Calculated properties

Compound & Symmetry & Method & Result \\
\hline
Si3Ge3N8 & R-3m & HISS+SOC & c13 105.0 GPa; c33 756.9 GPa; c44 213.8 GPa; Poisson's ratio (Voigt–Reuss–Hill average) 0.197; empirically estimated Vickers hardness 36.56 GPa; aggregate compressional wave velocity V_P 10.72 km s⁻¹ \\
Ti2MoRu & P4/mmm & PBEsol & c13 134.3 GPa; c33 343.1 GPa; c44 75.21 GPa; Poisson's ratio (Voigt–Reuss–Hill average) 0.326; aggregate compressional wave velocity V_P 6.204 km s⁻¹; v_t (polycrystal) 3.153 km s⁻¹ \\
tetragonal Ti-Ta-Mo compound TiTa2Mo & P4/mmm & PBEsol & c13 139.4 GPa; c33 243.2 GPa; c44 17.59 GPa; direction-averaged Drude plasma frequency 6.526 eV; unscreened plasma energy in the basal plane 6.921 eV; ω_p ∥ c 5.654 eV \\
tetragonal Sc-Ti-In-Al compound ScTiInAl & I4/mmm & HSE06 & c13 53.03 GPa; c33 147.5 GPa; c44 74.86 GPa; largest on-site spin moment 1.458 Bohr magnetons; Poisson's ratio (Voigt–Reuss–Hill average) 0.221; aggregate compressional wave velocity V_P 5.687 km s⁻¹ \\
rhombohedral ZnSc2O (zinc scandium oxide) & R3m & PBEsol & c13 58.79 GPa; c33 190.8 GPa; c44 27.41 GPa; Poisson's ratio (Voigt–Reuss–Hill average) 0.380; aggregate compressional wave velocity V_P 5.424 km s⁻¹; v_t (polycrystal) 2.389 km s⁻¹ \\
tetragonal Nb-Rh-Ir compound NbRhIr2 & P4/mmm & LDA & c13 240.3 GPa; c33 538.9 GPa; c44 253.3 GPa; Poisson's ratio (Voigt–Reuss–Hill average) 0.244; aggregate compressional wave velocity V_P 6.041 km s⁻¹; v_t (polycrystal) 3.514 km s⁻¹ \\
trigonal Ga6Se5S & P3m1 & HSE06+D3(BJ) & c13 13.28 GPa; c33 45.51 GPa; c44 13.32 GPa; Poisson's ratio (Voigt–Reuss–Hill average) 0.238 \\
Ga2TeS & R3m & rev-vdW-DF2 & c13 10.77 GPa; c33 32.69 GPa; c44 8.25 GPa; Poisson's ratio (Voigt–Reuss–Hill average) 0.256 \\